Calculated properties

Q: What does hybrid DFT (HSE06) give for AgAlSiTe₂Se₂ in C2?
A: The mean distance from Te to its 3 nearest neighbours is 2.641 Å and the mean distance from Se to its 3 nearest neighbours is 2.483 Å.

Q: What does r2SCAN+rVV10 give for Al2Si2TeSe in P2/m?
A: The mean distance from Te to its 3 nearest neighbours is 2.644 Å and the mean distance from Se to its 3 nearest neighbours is 2.457 Å.

Task: estimate the hybrid DFT (HSE06) result for Li₂RaGeTe₂Se₂ in Fmm2.
Answer: mean distance from Te to its 3 nearest neighbours 2.725 Å

Q: What does r2SCAN+D3(BJ) give for Hf₂TiSnTe₈ in P2/m?
A: The mean distance from Te to its 3 nearest neighbours is 2.875 Å.

Task: estimate the DFT (r2SCAN) result for Pb₃Hg₃SeTe₂S₃ in Cm.
Answer: mean distance from Te to its 3 nearest neighbours 2.936 Å and mean distance from S to its 3 nearest neighbours 2.664 Å

Q: What does r2SCAN+rVV10 give for Al4Si4TeSe3 in Pm?
A: The mean distance from Te to its 3 nearest neighbours is 2.629 Å and the mean distance from Se to its 3 nearest neighbours is 2.461 Å.

Task: estimate the r2SCAN+D3(BJ) result for Pt₂PdTe₄Se₂ in Cm.
Answer: mean distance from Te to its 3 nearest neighbours 2.672 Å and mean distance from Se to its 3 nearest neighbours 2.593 Å

Q: What does r2SCAN+rVV10 give for Sn₄Te₃S in Cmc2₁?
A: The mean distance from Te to its 3 nearest neighbours is 2.983 Å.

Q: What does DFT (r2SCAN) give for Hf5Te6Se2 in C2/m?
A: The mean distance from Te to its 3 nearest neighbours is 2.896 Å and the mean distance from Se to its 3 nearest neighbours is 2.640 Å.

Task: estimate the DFT (r2SCAN) result for Cu₂ZrTe₃ in C2/m.
Answer: mean distance from Te to its 3 nearest neighbours 2.661 Å

Task: estimate the DFT (r2SCAN) result for KIrTeSe in C2/m.
Answer: mean distance from Te to its 3 nearest neighbours 2.673 Å and mean distance from Se to its 3 nearest neighbours 2.572 Å

Task: estimate the r2SCAN+D3(BJ) result for Zr₃S₂Te₃Se in P1.
Answer: mean distance from Te to its 3 nearest neighbours 2.911 Å

Task: estimate the rev-vdW-DF2 result for Hf₂Ti₂Te₅SSe₂ in P1.
Answer: mean distance from Te to its 3 nearest neighbours 2.836 Å

Task: estimate the HSE06+D3 result for Bi₄TeS₅ in Pmn2₁.
Answer: mean distance from Te to its 3 nearest neighbours 3.083 Å